DFT results

r2SCAN meta-GGA run on Ta5Ru (P4/mmm) finished: bare intraband plasma frequency ħω_p = 6.04 eV, lowest unscreened intraband plasma energy over electric-field directions = 4.11 eV, first (lowest) plasmon energy = 22.50 eV, LSPR quality factor −ε′/ε″ (λ = 633 nm) = 0.21, total solar absorptance of an opaque surface = 36 %, daylight transmittance of a 10 nm film = 20 %
r2SCAN meta-GGA run on Ca2ScAlS5 (Cmc21) finished: incompressibility K = 48.8 GPa
HSE06 hybrid DFT run on Cs2KInI4 (P2/m) finished: computed Eg (direct) = 3.66 eV, computed band gap with SOC = 3.44 eV, computed Eg^dir (with SOC) = 3.56 eV
r2SCAN meta-GGA run on NaIn(AsO4)F (C2/c) finished: electron band mass = 0.42 m0